Calculated properties

With an optimally tuned hybrid (PBE-based), we obtain for tetragonal RbBiOSe in P4/nmm a tuned percentage of short-range HF exchange of 26.0 % and a second central moment of the Wannier function used in the tuning procedure of 3.40 Å². With an optimally tuned hybrid (PBE-based), we obtain for SrPbS2 in P4/mmm a tuned percentage of short-range HF exchange of 29.4 % and a second central moment of the Wannier function used in the tuning procedure of 3.82 Å². With an optimally tuned hybrid (PBE-based), we obtain for trigonal CaZn₂N₂ in P-3m1 a tuned percentage of short-range HF exchange of 16.7 % and a second central moment of the Wannier function used in the tuning procedure of 1.76 Å². Calculations on MgBAsO4 in Pnma with an optimally tuned hybrid (PBE-based) yield a tuned percentage of short-range HF exchange of 36.3 % and a second central moment of the Wannier function used in the tuning procedure of 0.99 Å².